Calculated properties

crystal & space group & case & functional & remark & formation energy [eV/atom] \\
\hline
ordered Mg0.5Zn0.5O & P3m1 & - & r2SCAN & doubtful: it includes the strain energy of another functional's geometry & -2.29 \\
NaLaZr2O6 & Pmma & ordered Pmma structure with 33% unlike-atom pairs & LAK & doubtful: it includes the strain energy of another functional's geometry & -3.57 \\
LaGaO3 & Pm-3m & - & PBEsol & - & -2.76 \\
Sn2Si2CGe3 & R3m & - & PBEsol & - & 0.27 \\